Computed values

| crystal | space group | method | computed min. direct gap [eV] |
|---|---|---|---|
| AsCl₆KMg | P312, No. 149 | DFT (LDA) | 3.491 |